formula  space group  method  remark  E_f [eV atom⁻¹]
Sc5Al3  I4/mcm  DFT-PBEsol  -  -0.34
Au2CdZn  P4/mmm  DFT (LDA)  doubtful: it includes the strain energy of another functional's geometry  -0.21
SnCd4Te5  R3m  DFT-r2SCAN  -  -0.43
Ba2Bi2S7  Imma  DFT-PBEsol  -  -0.79
CdH12TeO9  R3  DFT-PBEsol  -  -1.14
GeIrF6  P3  DFT-r2SCAN  -  -1.91
Ti3Ni3PtAs4  Cm  BEEF-vdW  doubtful: it includes the strain energy of another functional's geometry  -0.60
TaS3  P21/m  rVV10  -  -0.91
WCo3  R-3m  DFT-r2SCAN  -  0.09
β-TiCu3  -  DFT (LDA)  doubtful: it includes the strain energy of another functional's geometry  -0.11
Co6BGa2  P-62m  vdW-DF-cx  doubtful: it includes the strain energy of another functional's geometry  -0.16
Ca4PbBi2O2  Pmm2  DFT-r2SCAN  -  -1.69